Calculated properties

[HSE06 on r2SCAN+rVV10 geometries] 7-layer stack of BN in Ab Bc Ca Ab Bc Ca Ab stacking, stacking written from the bottom layer up, anion sites capitalized (remark: not checked against measurements): share of the conduction band minimum on layer 4 from the bottom = 10 %, share of the conduction band minimum on layer 5 from the bottom = 24 %, share of the conduction band minimum on layer 6 from the bottom = 37 %, share of the conduction band minimum on layer 7 from the bottom = 26 %